Simulation summary

## monoclinic Ga4Se7Sn (Pc, monoclinic)
HSE06 with spin-orbit coupling where it matters, at 300 K results
density of states effective mass for electrons m_de with the HSE06 hybrid functional: 0.40 mₑ

## monoclinic AsCuIn2Te2 (Cm, monoclinic), carriers: electrons
HSE06 with spin-orbit coupling where it matters, at 300 K results
density of states effective mass for electrons m_de with the HSE06 hybrid functional: 0.05 mₑ

## YInSe2 (R-3m)
HSE06 with spin-orbit coupling where it matters, at 300 K results
density of states effective mass for electrons m_de with the HSE06 hybrid functional: 3.00 mₑ

## FeSi-type GeRu
HSE06 with spin-orbit coupling where it matters, at 300 K results
density of states effective mass for electrons m_de with the HSE06 hybrid functional: 9.46 mₑ

## monoclinic Ge2P4Sr3 (P2_1/c, monoclinic)
HSE06 with spin-orbit coupling where it matters, at 300 K results
density of states effective mass for electrons m_de with the HSE06 hybrid functional: 1.64 mₑ

## monoclinic Ba2SiTe4 (P2_1/m, monoclinic)
HSE06 with spin-orbit coupling where it matters, at 300 K results
density of states effective mass for electrons m_de with the HSE06 hybrid functional: 0.85 mₑ

## β-Ba2O4Ti, carriers: electrons
HSE06 with spin-orbit coupling where it matters, at 300 K results
density of states effective mass for electrons m_de with the HSE06 hybrid functional: 0.78 mₑ

## In2GeTe (I-42d), carriers: electrons
HSE06 with spin-orbit coupling where it matters, at 300 K results
density of states effective mass for electrons m_de with the HSE06 hybrid functional: 0.03 mₑ

## Th3P4-type Hf3N4
HSE06 with spin-orbit coupling where it matters, at 300 K results
density of states effective mass for electrons m_de with the HSE06 hybrid functional: 0.63 mₑ

## tetragonal Ge3Ru2
HSE06 with spin-orbit coupling where it matters, at 300 K results
density of states effective mass for electrons m_de with the HSE06 hybrid functional: 4.41 mₑ

## tetragonal AlTe2Tl (I4/mcm, tetragonal)
HSE06 with spin-orbit coupling where it matters, at 300 K results
density of states effective mass for electrons m_de with the HSE06 hybrid functional: 0.42 mₑ

## hexagonal AsKZn (P-6m2, hexagonal)
HSE06 with spin-orbit coupling where it matters, at 300 K results
density of states effective mass for electrons m_de with the HSE06 hybrid functional: 0.13 mₑ

## ZnAlAsS (Pmn21)
HSE06 with spin-orbit coupling where it matters, at 300 K results
density of states effective mass for electrons m_de with the HSE06 hybrid functional: 0.34 mₑ

## orthorhombic CaTiO3 (Pnma), carriers: electrons
HSE06 with spin-orbit coupling where it matters, at 300 K results
density of states effective mass for electrons m_de with the HSE06 hybrid functional: 1.29 mₑ

## tetragonal Ge3Os2 (P-4c2, tetragonal)
HSE06 with spin-orbit coupling where it matters, at 300 K results
density of states effective mass for electrons m_de with the HSE06 hybrid functional: 2.52 mₑ

## CsAuTe (Pmma)
hybrid DFT (HSE06) results
density of states effective mass for electrons m_de with the HSE06 hybrid functional: 0.43 mₑ
electron Fermi-surface complexity factor calculated with the HSE06 hybrid functional: 1.5
HSE06 conduction-band effective mass in the light-mass direction: 0.16 mₑ
HSE06 electron effective mass along the heaviest direction: 0.76 mₑ
min[E_CB2(k) − E_CB1(k)] for k near the CBM (HSE06): 0.85 eV
assured n-type complexity factor calculated with the HSE06 hybrid functional: 1.5